First-principles data

| Formula | Symmetry | System | experiment | Theory | Remark | Result |
|---|---|---|---|---|---|---|
| Lu2NiSn6 | Cmmm | r2SCAN structure, axes a < c < b | - | DFT (r2SCAN) | - | product ρλ of resistivity and mean free path (constant mean free path, along a) 13.2 ×10⁻¹⁶ Ω m²; product ρλ of resistivity and mean free path (constant mean free path, along b) 41.0 ×10⁻¹⁶ Ω m²; product ρλ of resistivity and mean free path (constant mean free path, along c) 16.5 ×10⁻¹⁶ Ω m²; product ρλ of resistivity and mean free path (constant mean free path, from the conductivity's mean over directions) 18.7 ×10⁻¹⁶ Ω m² |
| S-decorated O vacancy near the interface of amorphous Al2O3 on amorphous InGa3Zn2O8 | - | in the amorphous InGa3Zn2O8, 0.3 Å away from interface 1 | - | hybrid DFT (HSE06) | one site in one model | net spin moment (charge state 0) 0.00 μB; length of the S atom's shortest bond, to Ga (charge state 0) 2.217 Å; intrinsic atomic orbital (IAO) charge of the S atom (charge state 0) -0.55 e |
| a 6-atom Ru cluster on Si(111), with one CH3 on each top Si atom | - | lowest form found, unreacted with the surface | - | DFT-PBEsol | the same calculation in r2SCAN+rVV10 missed its lab check; may include a change of the surface itself; an atom lies within the surface; includes the cost of raising sunken adatoms to the surface | binding energy per atom against isolated adatoms (positive if bound) -1.73 eV; energy to detach one atom as an isolated adatom -0.64 eV |
| As–Rb pair (neutral atoms, isolated) | - | for the lowest-energy unrestricted determinant found | - | scalar-relativistic r2SCAN | - | net number of unpaired spins (2.2 Å apart) 0.00; net number of unpaired spins (2.4 Å apart) 2; net number of unpaired spins (2.6 Å apart) 2; net number of unpaired spins (2.8 Å apart) 2 |
| amorphous oxide with a metal composition of In:Ga:Zn = 10:1:1 | - | O atom (bonded to 2 In and 1 Ga; 3.18 Å from the defect) at an O vacancy (charge +2; the missing O was bonded to 2 In, 1 Ga and 1 Zn; nearest metals Zn at 1.9 Å, In at 2.3 Å, In at 2.5 Å, Ga at 2.5 Å and Ga at 3.6 Å) | - | HSE06 on r2SCAN geometries | such values missed their lab check; a learned potential made the glass | quadrupole coupling C_Q of ¹⁷O 5.59 MHz |
| wurtzite ZnO | P63mc | averaged over directions | thermal conductivity 60 W/(m K) (ceramic, 298 K, 0.5% porosity) | PBEsol (partly with r2SCAN force constants) + Boltzmann transport (3- and 4-phonon and isotope scattering) | not checked against measurements | lattice thermal conductivity at 200 K 80.1 W/(m K); lattice thermal conductivity at 300 K 46.4 W/(m K); lattice thermal conductivity at 400 K 31.9 W/(m K); lattice thermal conductivity at 600 K 18.7 W/(m K) |
| CuAl2 | I4/mcm | manganese diffusion via vacancies, Al-site substitutional–vacancy pair, vacancy also on the Al site | - | optB86b-vdW on r2SCAN geometries | the same calculation in r2SCAN missed its lab check; an upper bound | activation energy of diffusion at a fixed vacancy concentration 0.56 eV |
| diffusion of the Si self-interstitial along the (011) twin boundary in MnP-type NiSi | - | - | - | DFT-PBEsol | not checked against measurements; the defect's lowest form includes an antisite, and might come apart | migration barrier (along [100]) 0.88 eV; migration barrier (along [01-1]) 0.88 eV; migration barrier in the easiest direction minus the bulk's -0.25 eV; migration barrier in the easiest direction minus the bulk's, plus the segregation energy -0.75 eV |
| SiI2_ads → SiI_ads + I_ads on silicon-terminated CoSi2(111) | - | - | - | harmonic transition-state theory on optB88-vdW//rev-vdW-DF2 | the same calculation in rev-vdW-DF2 missed its lab check on barriers | log10 of the forward rate constant in s⁻¹ (200 °C) 10.2; log10 of the forward rate constant in s⁻¹ (300 °C) 10.6; log10 of the forward rate constant in s⁻¹ (400 °C) 10.9; log10 of the backward rate constant in s⁻¹ (300 °C, per site at unit coverages) 8.7; log10 of the reaction probability per collision from the gas (300 °C) 0.0 |
| methylated amorphous SiO2 with 2.8 Si-CH3/nm² and 1.4 OH/nm² (model of SiOCH) | - | reaction Ru(tmm)(CO)3 → Ru(tmm)(CO)2* + CO (Ru(tmm)(CO)3 = tricarbonyl(trimethylenemethane)ruthenium) at a full inhibitor layer of octylphosphonic acid (bound by OctPO3H2 + OH* → PC8H18O3* + H2O; 0.7 per nm²), 1.45 nm² periodic slab model | - | HSE06-D3(BJ)//r2SCAN+rVV10 | not checked against measurements; one patch of a glass that a learned potential made; the slab may have a lower form | reaction energy (from the separated reactants to the separated products) 1.19 eV |
| L12 YIn3 | - | (111) single crystal, transport along [10-1], fully diffuse surface scattering (p = 0) | - | r2SCAN + a Boltzmann size-effect model | not checked against measurements; its bulk resistivity comes from a calculation that missed its lab check | square-wire resistivity at 295 K (5 nm wide) 33.1 μΩ cm; square-wire resistivity at 295 K (10 nm wide) 23.4 μΩ cm; square-wire resistivity at 295 K (20 nm wide) 18.3 μΩ cm |
| antipolar Pbca-Hf0.5Zr0.5O2 with 3.12% of the host cations replaced by calcium and 1.56% of the oxygen sites left vacant to compensate | - | polar-phase (001) in-plane lattice, ε∥ = 0%, this phase in its lowest-energy epitaxial orientation, single quasirandom Zr16Hf15CaO63 supercell | - | HSE06 on r2SCAN+rVV10 geometries | not checked against measurements | highest filled level relative to the polar Pca21 film's (aligned at the anions) -0.11 eV; lowest empty level relative to the polar Pca21 film's (aligned at the anions) 0.21 eV |
| cuprite (Cu2O) | - | tungsten interstitial defect | - | DD-RSH-CAM | this charge state isn't settled | distance from the W atom to its nearest neighbour, O (charge +3) 1.85 Å; distance from the W atom to its nearest neighbour, O (charge +1) 1.83 Å; distance from the W atom to its nearest neighbour, O (charge 0) 1.79 Å |
| Ge | - | phosphorus on a lattice site, defect charge +1, concentration 1e20 cm⁻³, carrier-phonon scattering not included | - | r2SCAN + T-matrix and Boltzmann transport | this method missed its lab check on dopants that give free carriers | mean phonon-defect scattering rate from the mass change alone (0.5 THz) 0.0035 ns⁻¹; mean phonon-defect scattering rate from the mass change alone (1 THz) 0.059 ns⁻¹; mean phonon-defect scattering rate from the mass change alone (1.5 THz) 0.36 ns⁻¹; mean phonon-defect scattering rate from the mass change alone (2 THz) 2.3 ns⁻¹; mean phonon-defect scattering rate from the mass change alone (3 THz) 13 ns⁻¹; mean phonon-defect scattering rate from the mass change alone (4 THz) 14 ns⁻¹ |
| Si substituting for Al at the coincidence interface of NiAl(110) with Si-terminated 3C-SiC(111) | - | one solute atom per 1.16 nm², matched at 10:14 surface cells, rotated by 10.9°, SiC strained by 1.4% and -0.6% | - | DFT (r2SCAN) | not checked against measurements; an idealized interface, with no sites tried inside the SiC; includes a transfer of charge that parted faces wouldn't have | free-surface segregation energy from a substitutional site in bulk NiAl (negative if bound) (solute on the SiC fracture surface) 1.15 eV |
| Si/C co-substituted wurtzite Al0.67Sc0.33N (2.08% of cation sites Si, 2.08% of anion sites C) | - | unstressed, disorder represented by a single Al31Sc16SiCN47 quasirandom cell | - | DFT (r2SCAN) | the same calculation in r2SCAN+rVV10 missed its lab check | electromechanical coupling kt² 19.1 % |
| gas-phase dissociative electron attachment e⁻ + InMe(nBu) → In(nBu) + CH3⁻ | - | - | - | B2GP-PLYP-D3(BJ)//ωB97X-D3(BJ) | not checked against measurements | thermochemical threshold energy at 0 K 1.09 eV |
| fluorinated (-111) surface of monoclinic ZrO2 with 18.0 F atoms per nm² | - | ligand transfer F* + BCl3 → Cl* + BFCl2, which hands Cl to a top Zr atom (originally bonded to 5 F and 3 O; already with 2 Cl in place of as many F), in-plane supercell area: 1.33 nm2 | - | ωB97M-V//r2SCAN+rVV10 | not checked against measurements; the starting surface has a lower form; the surface is metastable, as it has a lower form | adsorption energy before reaction (negative if bound) -0.55 eV |
| BF2 + H2O dissociation channel of the isolated BF2(OH2) molecule | - | - | - | ωB97M-V//ωB97X-D3(BJ) | not checked against measurements | bond dissociation energy at 0 K 0.22 eV |
| C–Ru pair (neutral atoms, isolated) | - | lowest-lying electronic state obtained | - | scalar-relativistic r2SCAN | - | highest occupied orbital energy (0.15 Å apart) -3.78 eV; highest occupied orbital energy (0.2 Å apart) -3.72 eV; highest occupied orbital energy (0.25 Å apart) -5.15 eV; highest occupied orbital energy (0.3 Å apart) -4.97 eV; highest occupied orbital energy (0.35 Å apart) -4.63 eV; highest occupied orbital energy (0.4 Å apart) -4.38 eV |
| thermal ALD of RuAl on Al-terminated RuAl(100) from Ru(C6H6)(chd), then Al(C2H5)3 | - | doses: 10 Pa for 2 s then 100 Pa for 10 s, with 5 s purges, chd: 1,3-cyclohexadiene | - | a mean-field microkinetic model on optB88-vdW//rev-vdW-DF2 (worse than guessing on published processes) | this model missed its lab check; growth from the precursor alone may be false; the model has no sink for the precursor's carbon, so any that stays limits growth; the cycles deposit an excess of the co-reactant's metal, off the film's composition, with solid Al4C3 favoured; the co-reactant alone keeps depositing its own metal | net Al growth per cycle (300 °C) 7500 atoms/nm²; net Ru growth per cycle (300 °C) 0.81 atoms/nm²; net Al growth per cycle (400 °C) 340000 atoms/nm²; net Ru growth per cycle (400 °C) 1.4 atoms/nm² |
| the aqueous cleavage of the Sn-O bond of Sn(OH)3-OGa(OH)2(H2O) (a cluster model of an oxide of In, Ga, Zn or Sn, such as IGZO or ITO) by oxalic acid | - | 3 further explicit waters, etchant at 1 mol/L, a path on which the metal first binds the new group | - | ωB97M-V/SMD//B3LYP-D4 | this method missed its lab check; the metal has fewer neighbors than in many solids, so may react far more easily than its film; the metal may hold too few waters; ωB97M-V's barriers on metals are below measured ones; forms with a further bridge, which can be much lower, were left out | gas-phase electronic part of the Gibbs energy barrier at 25 °C 112.6 kJ/mol; continuum solvation part of the Gibbs energy barrier at 25 °C -51.6 kJ/mol; zero-point part of the Gibbs energy barrier at 25 °C -5.7 kJ/mol; thermal enthalpy part of the Gibbs energy barrier at 25 °C -2.2 kJ/mol; entropic (-TΔS) part of the Gibbs energy barrier at 25 °C 3.0 kJ/mol |
| gas-phase dissociation Ta(allyl)Cl4⁻ → Ta(allyl)Cl3 + Cl⁻ | - | - | - | ωB97M-V//ωB97X-D3(BJ) | not checked against measurements | dissociation energy at 0 K 2.28 eV |
| beta-Si3N4 | - | carbon interstitial defect, charge -1, spin 1/2, about Cs symmetry, nucleus: N with 3 Si at 1.73 to 1.74 Å, 3.47 Å from the atom with the most spin, mean of 2 alike | - | hybrid DFT (HSE06) | - | net p spin on the atom (in its PAW sphere) 0.003 electrons |
| Si(NH2)3-NHSiH3 + NH4⁺/HF2⁻ reaction in water (Si–N cleavage, silicon nitride cluster model) | - | 1 M pre-complexed etchant, +3 explicit H2O, associative route | - | ωB97M-V/SMD//B3LYP-D4 | this method missed its lab check | electronic energy of the reactant complex relative to the separated reactants -61.8 kJ/mol; electronic energy of the first transition state relative to the separated reactants (Si-F forms) -63.4 kJ/mol; electronic energy of the first intermediate relative to the separated reactants (adduct) -118.2 kJ/mol; electronic energy of the second transition state relative to the separated reactants (H transfer) -73.4 kJ/mol; electronic energy of the second intermediate relative to the separated reactants (adduct) -83.7 kJ/mol; electronic energy of the third transition state relative to the separated reactants (H transfer) -53.9 kJ/mol |
| gas-phase DEA reaction RhCl(PF3)2 + e⁻ → Rh(PF3)2⁻ + Cl | - | - | - | r2SCAN-D4//ωB97X-D3(BJ) | not checked against measurements | thermochemical threshold energy at 0 K 1.30 eV |
| electron-impact ion-pair formation from gas-phase Fe(CO)2(NO)2 yielding Fe(CO)2(NO)⁺ and NO⁻ | - | - | - | PBE0-D3(BJ)//ωB97X-D3(BJ) | not checked against measurements | thermochemical threshold energy at 0 K 8.93 eV |
| In-Zn-O in the amorphous phase (In:Zn at. ratio 1:1) | - | O atom (neighbours Zn at 2.03 Å (which has 4 O), Zn at 2.07 Å (4 O), In at 2.10 Å (5 O), In at 2.18 Å (6 O); 2.52 Å from the defect) at an O vacancy holding one H (charge -1; as H on metal; the missing O was bonded to 2 In and 1 Zn; nearest metals In at 1.9 Å, Zn at 2.1 Å, In at 2.2 Å, In at 3.2 Å and Zn at 3.6 Å) | - | DFT (r2SCAN) | such values missed their lab check; a learned potential made the glass; the structure isn't a minimum in HSE06; it may ionize in a larger cell; metals trap two of the electrons, and in HSE06 such forms are almost never as stable as charge +1 | quadrupole coupling C_Q of ¹⁷O 3.34 MHz; field-gradient asymmetry η 0.05 |
| gaseous NbH4 | - | name: niobium tetrahydride | - | B2GP-PLYP-D3(BJ)//ωB97X-D3(BJ) | not checked against measurements | vertical ionization energy 8.34 eV; adiabatic ionization energy (the cation is rearranged) 7.67 eV; vertical electron affinity 1.43 eV; adiabatic electron affinity 1.65 eV; anion vertical detachment energy 1.77 eV |
| bare Cu(111) | - | reaction Ru(tmm)(CO)3 → Ru(tmm)(CO)2* + CO* (Ru(tmm)(CO)3 = tricarbonyl(trimethylenemethane)ruthenium) at a full inhibitor layer of 2,2,6,6-tetramethyl-3,5-heptanedione (enol) (bound by Hthd → C11H19O2* + ½ H2; 1.3 per nm²), 1.48 nm² cell, gas at 10 Pa | - | transition-state theory on r2SCAN+rVV10 | not checked against measurements; from a constrained structure, not a true saddle; the inhibitors move aside, over an unknown barrier; the product can fall back, so it assumes a further step that takes 1 s; the top may be a constrained point on the way into the layer; with estimated vibrations | log10 of the net rate per site in s⁻¹, ignoring competing reactions (150 °C) -3.5; log10 of the net rate per site in s⁻¹, ignoring competing reactions (250 °C) -5.3; log10 of the net rate per site in s⁻¹, ignoring competing reactions (350 °C) -6.5 |
| reaction of adsorbed Mo(CH2CHCH2) with adsorbed O to give adsorbed Mo and adsorbed CH2CH(CH2)O on the (321) surface of molybdenum | - | - | - | rev-vdW-DF2 | this method missed its lab check; the saddle is only one stage's, and another may be higher; DFT didn't follow the whole path | activation barrier from the separately adsorbed reactants 2.66 eV |
| gas-phase dissociative electron attachment e⁻ + MgCpH → MgCp⁻ + H | - | - | - | PBE0-D3(BJ)//ωB97X-D3(BJ) | not checked against measurements | thermochemical threshold energy at 0 K 1.95 eV |